Computed values

orthorhombic Zn₂(TeO₃)F₂ (Pnma), at 300 kelvin / r2SCAN / wavenumber below which modes carry 50% of the heat in a polycrystal with 100 nm grains 59 cm-1 / wavenumber below which modes carry 90% of the heat in a polycrystal with 100 nm grains 216 cm-1
orthorhombic HgZnS₂ (Pna2₁), at 300 kelvin / r2SCAN / wavenumber below which modes carry 50% of the heat in a polycrystal with 100 nm grains 44 cm-1 / wavenumber below which modes carry 90% of the heat in a polycrystal with 100 nm grains 121 cm-1
trigonal ThAg₂P₂ (P-3m1), at 300 kelvin / r2SCAN / wavenumber below which modes carry 50% of the heat in a polycrystal with 100 nm grains 59 cm-1 / wavenumber below which modes carry 90% of the heat in a polycrystal with 100 nm grains 120 cm-1
monoclinic MnIn₂AlS₆ (C2/c), at 300 kelvin / r2SCAN / wavenumber below which modes carry 50% of the heat in a polycrystal with 100 nm grains 37 cm-1 / wavenumber below which modes carry 90% of the heat in a polycrystal with 100 nm grains 141 cm-1